First-principles data

Calculations on Ta<sub>3</sub>W<sub>4</sub>Ru (space group No. 25) with DFT-PBEsol yield a phonon-limited resistivity at 300 K of 50.1 μΩ cm. Calculations on MgV<sub>4</sub>AlC<sub>2</sub> (space group No. 187) with DFT (r2SCAN) yield a phonon-limited resistivity at 300 K of 42.9 μΩ cm. Calculations on WMo<sub>2</sub> (space group No. 129) (on the lattice of TaMo2) with DFT (r2SCAN) yield a phonon-limited resistivity at 300 K of 7.3 μΩ cm. With DFT-PBEsol, we obtain for LaIr<sub>3</sub>Cu<sub>2</sub> (space group No. 191) a phonon-limited resistivity at 300 K of 40.7 μΩ cm. Calculations on Y<sub>3</sub>Pd<sub>2</sub>Zn (space group No. 123) with DFT (r2SCAN) yield a phonon-limited resistivity at 300 K of 23.5 μΩ cm. With DFT (r2SCAN), we obtain for Sc<sub>2</sub>PdCu (space group No. 123) (on the lattice of Sc2PdAg) (remark: doubtful) a phonon-limited resistivity at 300 K of 24.9 μΩ cm. Calculations on BaAgCuSi (space group R3m) with DFT (r2SCAN) yield a phonon-limited resistivity at 300 K of 25.7 μΩ cm. With DFT (r2SCAN), we obtain for Ti2AlC (space group R3m) a phonon-limited resistivity at 300 K of 14.0 μΩ cm. Measurements on Ti2AlC (P63/mmc) find a resistivity of 23 μΩ cm (300 K). With DFT-PBEsol, we obtain for Hf<sub>3</sub>NbC<sub>4</sub> (space group No. 123) a phonon-limited resistivity at 300 K of 19.0 μΩ cm. With DFT (r2SCAN), we obtain for AlZn (space group I41/amd) a phonon-limited resistivity at 300 K of 3.5 μΩ cm. Calculations on TaRuCu<sub>2</sub> (space group No. 139) with DFT (r2SCAN) yield a phonon-limited resistivity at 300 K of 19.7 μΩ cm. With DFT (r2SCAN), we obtain for Pd (space group No. 225) a phonon-limited resistivity at 300 K of 9.5 μΩ cm. As measured, it has a resistivity of 10.73 μΩ cm (polycrystal, 298 K). Calculations on ZrHf<sub>2</sub>Ru<sub>3</sub> (space group No. 123) (on the lattice of ZrTi2Ru3) with DFT-PBEsol yield a phonon-limited resistivity at 300 K of 4.7 μΩ cm. Calculations on Al<sub>5</sub>Zn (space group No. 187) with DFT-PBEsol yield a phonon-limited resistivity at 300 K of 4.7 μΩ cm. With DFT-PBEsol, we obtain for rock salt InP (remark: doubtful) a phonon-limited resistivity at 300 K of 25.1 μΩ cm. Calculations on AgAl (space group No. 10) with DFT (r2SCAN) yield a phonon-limited resistivity at 300 K of 9.3 μΩ cm. With DFT-PBEsol, we obtain for Ag3Zn (space group Pm-3m) a phonon-limited resistivity at 300 K of 4.5 μΩ cm. With DFT-PBEsol, we obtain for Pt<sub>3</sub>Cd (space group No. 187) a phonon-limited resistivity at 300 K of 15.0 μΩ cm. Calculations on Ta<sub>2</sub>NbMo<sub>3</sub> (space group No. 166) with DFT (r2SCAN) yield a phonon-limited resistivity at 300 K of 29.3 μΩ cm. With DFT-PBEsol, we obtain for Ca<sub>2</sub>Cu<sub>2</sub>In (space group No. 71) a phonon-limited resistivity at 300 K of 15.9 μΩ cm. With DFT-PBEsol, we obtain for BaPdAlSi2 (space group I4mm, no. 107) a phonon-limited resistivity at 300 K of 29.0 μΩ cm. With DFT (r2SCAN), we obtain for Hf<sub>2</sub>ZrAg (space group No. 123) a phonon-limited resistivity at 300 K of 42.2 μΩ cm. With DFT-PBEsol, we obtain for In<sub>2</sub>NiCu (space group No. 123) (on the lattice of Mg2NiCu) a phonon-limited resistivity at 300 K of 6.8 μΩ cm. Calculations on MgYAu<sub>2</sub> (space group No. 194) with DFT-PBEsol yield a phonon-limited resistivity at 300 K of 20.2 μΩ cm.